Simulation summary

| Compound | Space group | Case | Functional | Remark | B0 [GPa] | lab value |
|---|---|---|---|---|---|---|
| Pd-Co-Ni compound PdCoNi4 | Pmmm | - | MACE-MPA-0 (machine-learned potential) | - | 201 | - |
| La-Pt-Ni compound La2PtNi3 | R-3m | - | HISS | - | 119 | - |
| La2BiTe (lanthanum bismuth telluride) | Cmme | - | DFT (PBEsol) | - | 57 | - |
| AuPbSeF | P4/nmm | - | DFT (PBEsol) | - | 74 | - |
| Sr2WO4 (strontium tungsten oxide) | I4/mmm | - | MACE-MPA-0 (machine-learned potential) | - | 120 | - |
| Cs5LiSbAs | R3m | - | PET-OMat-S (machine-learned potential) | - | 11 | - |
| Ca6Al2O (calcium aluminum oxide) | Fm-3m | on the lattice of Ca6In2O | SevenNet-l3i5 (machine-learned potential) | - | 26 | - |
| gallium monoxide | P4_12_12 | - | DFT (PBEsol) | - | 95 | - |
| Mg4Ta2O9 | P3 | - | SevenNet-l3i5 (machine-learned potential) | - | 78 | - |
| TiSiC2 | P6_3mc | - | MACE-MPA-0 (machine-learned potential) | - | 136 | - |
| Hf2TeSeH2Br2 | Pm | - | SevenNet-l3i5+D3(BJ) (machine-learned potential) | - | 65 | - |
| Ti3Co2NiSi3 (titanium cobalt nickel silicide) | Amm2 | - | MACE-MPA-0 (machine-learned potential) | - | 184 | - |
| Mn-Ni-Au compound Mn2NiAu3 | Cmmm | - | PET-OMat-S (machine-learned potential) | - | 135 | - |
| IrCuHgGa | I-4m2 | - | PET-MAD-S 1.6 (machine-learned potential) | doubtful: it relaxed to a cell whose proportions differ from the given one's by over 8% | 157 | - |
| Ga2Al2NP3 | P3m1 | - | r2SCAN meta-GGA | - | 102 | - |
| Cr-Pt compound CrPt3 | P6_3/mmc | - | MACE-MPA-0 (machine-learned potential) | - | 226 | - |
| KAcCl4 (potassium actinium chloride) | Fd-3m | - | MACE-MPA-0 (machine-learned potential) | - | 27 | - |
| Y2Pt5Si2 (yttrium platinum silicide) | P4/mmm | - | DFT (PBEsol) | - | 176 | - |
| Fe6GaIn | P4/mmm | - | DFT (PBEsol) | - | 182 | - |
| In4AlPAs4 | Cm | - | SevenNet-l3i5+D3(BJ) (machine-learned potential) | - | 57 | - |
| hcp indium | - | - | DFT (PBEsol) | - | 44 | In (fct, I4/mmm): bulk modulus = 41.1 GPa |
| cubic magnesium germanide | - | - | r2SCAN meta-GGA | - | 57 | bulk modulus = 54.6 GPa (Voigt average from measured stiffnesses) |
| Pt6InSb (platinum indium antimonide) | P4/mmm | - | PET-OMat-S (machine-learned potential) | - | 185 | - |
| Ba4SrCaN2Bi2 | Cmmm | - | r2SCAN meta-GGA | - | 42 | - |
| InSc4N5 (indium scandium nitride) | I4/m | - | r2SCAN meta-GGA | - | 206 | - |
| ScAg5 | C2/m | - | PET-MAD-S 1.6 (machine-learned potential) | - | 86 | - |
| Hf-Mo compound HfMo5 | Cmmm | - | HSE06 hybrid DFT | - | 245 | - |
| Ti4AlC2O | P-6m2 | on the lattice of Ti4GaC2O | DFT (PBEsol) | - | 192 | - |
| Al3Te2 | R-3m | - | MACE-MPA-0 (machine-learned potential) | - | 42 | - |
| Ca2ZnO3 (calcium zinc oxide) | P-3m1 | - | MACE-MPA-0 (machine-learned potential) | - | 124 | - |
| Sc-Ag-Zn compound ScAgZn2 | Fm-3m | - | DFT (PBEsol) | - | 99 | - |
| Au2Ag6Sb (gold silver antimonide) | Immm | - | DFT (PBEsol) | - | 118 | - |